Within HSE06, SnBe2GeP4 (#82) is found to have a computed Eg of 1.6 eV.
Within r2SCAN+rVV10, WC-type niobium nitride is found to have a computed Eg of 0.0 eV. In the lab, NbN (phase not stated) shows a band gap of 0 eV (a metal, no gap).